An O atom (bonded to 3 In; to 3 In and 1 Ga without the defect; 1.97 Å from the defect) at an O vacancy (charge +2; the missing O was bonded to 2 In and 1 Ga; nearest metals Ga at 2.1 Å, In at 2.2 Å, In at 2.3 Å, In at 3.2 Å and Zn at 3.3 Å) in amorphous 3:1:1 indium-gallium-zinc oxide was studied in r2SCAN meta-GGA (remark: such values missed their lab check; a learned potential made the glass; includes a lasting rearrangement of the glass), where its ¹⁷O quadrupole coupling constant (C_Q) equals 4.85 MHz and its quadrupole asymmetry parameter η equals 0.14.
Within HSE06 on r2SCAN geometries, an O atom (bonded to 2 In and 1 Ga at 1.86 to 2.12 Å) in indium gallium oxide (amorphous, 3 In per 1 Ga) (pristine, quenched model 7) (remark: such values missed their lab check; a learned potential made the glass) is found to have a ¹⁷O quadrupole coupling constant (C_Q) of 6.70 MHz.
Within LAK on r2SCAN geometries, an O atom (bonded to 2 In and 1 Ga; 2.52 Å from the defect) at an O vacancy (charge +2; the missing O was bonded to 2 In and 2 Ga; nearest metals Ga at 2.1 Å, In at 2.3 Å, Ga at 2.4 Å, In at 2.7 Å and Ga at 3.3 Å) in amorphous 2:3:1 indium-gallium-zinc oxide (remark: such values missed their lab check; a learned potential made the glass) is found to have a ¹⁷O quadrupole coupling constant (C_Q) of 4.68 MHz.
Within r2SCAN meta-GGA, an O atom (bonded to 2 In and 2 Zn; 3.09 Å from the defect) at an O vacancy with one H 4.1 Å away (charge -1; as H on metal; the missing O was bonded to 1 In and 3 Zn; the metals nearest to the vacant site are In at 1.4 Å, Zn at 1.8 Å, Zn at 2.1 Å, Zn at 2.7 Å and Zn at 3.3 Å) in indium zinc oxide (amorphous, 1 In per 3 Zn) (remark: such values missed their lab check; a learned potential made the glass; it may ionize in a larger cell; metals trap two of the electrons, and in HSE06 such forms are almost never as stable as charge +1; the sign means little, as η is near 1) is found to have a ¹⁷O quadrupole coupling constant (C_Q) of -1.52 MHz and a quadrupole asymmetry parameter η of 0.91.
An O atom (bonded to 2 Ga and 1 Zn; 3.75 Å from the defect) at an O vacancy with one H 2.2 Å away (charge -1; as H on metal; the missing O was bonded to 1 Ga and 3 Zn; the metals nearest to the vacant site are Zn at 1.5 Å, Zn at 1.9 Å, Zn at 2.1 Å, Ga at 2.3 Å and Ga at 3.4 Å) in gallium zinc oxide (amorphous, 1 Ga per 1 Zn) was studied in LAK on r2SCAN geometries (remark: such values missed their lab check; a learned potential made the glass; the structure isn't a minimum in HSE06; metals trap two of the electrons), where its ¹⁷O quadrupole coupling constant (C_Q) equals 5.28 MHz.
An O atom (bonded to 3 In and 1 Zn; 3.16 Å from the defect) at an O vacancy holding one H (charge +1; as H on metal; the missing O was bonded to 3 In; nearest metals In at 1.9 Å, In at 2.3 Å, In at 2.6 Å, Zn at 3.3 Å and Zn at 3.3 Å) in indium zinc oxide (amorphous, 1 In per 1 Zn) was studied in HSE06 on r2SCAN geometries (remark: such values missed their lab check; a learned potential made the glass; includes a lasting rearrangement of the glass), where its ¹⁷O quadrupole coupling constant (C_Q) equals 2.86 MHz.
An O atom (neighbours Ga at 1.85 Å (which has 4 O), Zn at 1.93 Å (4 O), Zn at 1.96 Å (4 O); 3.1 Å from the defect) at an O vacancy (charge 0; the missing O was bonded to 4 Zn; nearest metals Zn at 1.6 Å, Zn at 1.7 Å, Zn at 1.9 Å, Zn at 2.4 Å and Zn at 3.1 Å) in gallium zinc oxide (amorphous, 1 Ga per 5 Zn) was studied in HSE06 on r2SCAN geometries (remark: such values missed their lab check; a learned potential made the glass), where its ¹⁷O quadrupole coupling constant (C_Q) equals 5.26 MHz and its quadrupole asymmetry parameter η equals 0.10.
An O atom (bonded to 2 Ga and 1 Zn; 3.18 Å from the defect) at an O vacancy with one H 4.0 Å away (charge -1; as H on metal; the missing O was bonded to 1 In, 1 Ga and 1 Zn; the metals nearest to the vacant site are Ga at 1.4 Å, In at 1.7 Å, Zn at 2.2 Å, Zn at 3.3 Å and In at 3.5 Å) in amorphous-phase InGaZnO$_4$ was studied in r2SCAN meta-GGA (remark: such values missed their lab check; a learned potential made the glass; metals trap two of the electrons, and in HSE06 such forms are almost never as stable as charge +1), where its ¹⁷O quadrupole coupling constant (C_Q) equals 3.95 MHz and its quadrupole asymmetry parameter η equals 0.55.
Within LAK on r2SCAN geometries, an O atom (of a hydroxyl; neighbours In at 2.24 Å (which has 3 O), In at 2.29 Å (5 O), In at 2.33 Å (7 O); H at 0.994 Å; 0.99 Å from the defect) at interstitial H (charge -1; as a hydroxyl; nearest metals In at 2.6 Å, In at 2.6 Å, In at 2.6 Å, Ga at 2.8 Å and In at 2.9 Å) in indium gallium oxide (amorphous, 2 In per 1 Ga) (remark: such values missed their lab check; a learned potential made the glass; it may ionize in a larger cell; metals trap two of the electrons, and in HSE06 such forms are almost never as stable as charge +1) is found to have a ¹⁷O quadrupole coupling constant (C_Q) of -4.87 MHz and a quadrupole asymmetry parameter η of 0.08.
Within r2SCAN meta-GGA, an O atom (bonded to 3 Ga; 3.31 Å from the defect) at interstitial H (charge +1; as a hydroxyl; nearest metals Ga at 2.3 Å, Ga at 2.6 Å, Ga at 2.8 Å, Ga at 2.8 Å and Ga at 2.8 Å) in indium gallium oxide (amorphous, 1 In per 5 Ga) (remark: such values missed their lab check; a learned potential made the glass) is found to have a ¹⁷O quadrupole coupling constant (C_Q) of 6.36 MHz and a quadrupole asymmetry parameter η of 0.13.
Within HSE06 on r2SCAN geometries, an O atom (bonded to 1 In and 2 Ga at 1.88 to 2.16 Å) in indium gallium oxide (amorphous, 1 In per 1 Ga) (pristine, quenched model 5) (remark: such values missed their lab check; a learned potential made the glass) is found to have a ¹⁷O quadrupole coupling constant (C_Q) of 5.49 MHz.
An O atom (bonded to 2 Ga and 1 Zn at 1.85 to 1.94 Å) in gallium zinc oxide (amorphous, 2 Ga per 1 Zn) (pristine, quenched model 3) was studied in r2SCAN meta-GGA (remark: such values missed their lab check; a learned potential made the glass), where its ¹⁷O quadrupole coupling constant (C_Q) equals 5.66 MHz and its quadrupole asymmetry parameter η equals 0.13.
An O atom (bonded to 1 In and 2 Ga; 3.83 Å from the defect) at interstitial H (charge -1; as a hydroxyl; nearest metals Ga at 2.5 Å, In at 2.7 Å, In at 3.0 Å, Ga at 3.1 Å and Zn at 3.1 Å) in amorphous In-Ga-Zn oxide (In:Ga:Zn = 1:2:1) was studied in r2SCAN meta-GGA (remark: such values missed their lab check; a learned potential made the glass; it may ionize in a larger cell; metals trap two of the electrons, and in HSE06 such forms are almost never as stable as charge +1), where its ¹⁷O quadrupole coupling constant (C_Q) equals 5.22 MHz and its quadrupole asymmetry parameter η equals 0.31.
Within LAK on r2SCAN geometries, an O atom (bonded to 1 In and 3 Zn; 3.68 Å from the defect) at an O vacancy holding two H (charge 0; as two H on metals; the missing O was bonded to 1 In and 3 Zn; nearest metals Zn at 1.9 Å, Zn at 2.0 Å, In at 2.1 Å, Zn at 2.7 Å and Zn at 2.9 Å) in amorphous In-Zn oxide (In:Zn = 1:2) (remark: such values missed their lab check; a learned potential made the glass; the sign means little, as η is near 1) is found to have a ¹⁷O quadrupole coupling constant (C_Q) of -2.62 MHz.
Within r2SCAN meta-GGA, an O atom (bonded to 3 In at 2.06 to 2.11 Å) in amorphous 4:1:1 indium-gallium-zinc oxide (pristine, quenched model 5) (remark: such values missed their lab check; a learned potential made the glass) is found to have a ¹⁷O quadrupole coupling constant (C_Q) of 5.41 MHz and a quadrupole asymmetry parameter η of 0.47.
Within r2SCAN meta-GGA, an O atom (bonded to 1 In and 2 Ga at 1.87 to 2.09 Å) in indium gallium oxide (amorphous, 1 In per 2 Ga) (pristine, quenched model 5) (remark: such values missed their lab check; a learned potential made the glass) is found to have a ¹⁷O quadrupole coupling constant (C_Q) of 4.00 MHz and a quadrupole asymmetry parameter η of 0.66.